| Crystal | Symmetry | Theory | DOS within ~0.2 eV of E_F [states/eV per atom] | Average v_F [10⁵ m/s] | Spin polarisation near the Fermi level [%] | Maximum atom-resolved spin moment [Bohr magnetons] |
|---|---|---|---|---|---|---|
| cubic TiAu3 | Pm-3m | GGA-PBEsol | 1.490 | 2.179 | 53.02 | 1.181 |